Calculated properties

According to LAK on r²SCAN geometries, an O atom (neighbours Ga at 1.79 Å (which has 3 O), Zn at 1.97 Å (5 O), Zn at 2.00 Å (5 O); 2.6 Å from the defect) at an O vacancy (charge +1; the missing O was bonded to 1 In, 1 Ga and 2 Zn; nearest metals Ga at 1.9 Å, Zn at 2.0 Å, In at 2.5 Å, Zn at 2.6 Å and Zn at 3.3 Å) in InGaZnO₄ in the amorphous state (remark: not checked against measurements; a learned potential made the glass; it may ionize in a larger cell; this form is never the stable one in HSE06) has a ¹⁷O Fermi contact term of -57.6 MHz, a principal ¹⁷O HFCC (smallest in magnitude) of -46.4 MHz, a ¹⁷O hyperfine tensor eigenvalue of second-largest magnitude of -46.5 MHz and a principal ¹⁷O hyperfine coupling constant of largest magnitude of -79.8 MHz.